{"formula": "NaBeN", "sg": "P63/mmc, no. 194", "xc": "GGA-PBEsol", "wavenumber of the lowest-lying optical phonon at the Brillouin zone centre (negative if imaginary) [cm^-1]": 152.6}
{"formula": "Ta2Si", "sg": "I4/mcm, no. 140", "xc": "LDA", "wavenumber of the lowest-lying optical phonon at the Brillouin zone centre (negative if imaginary) [cm^-1]": 110.3}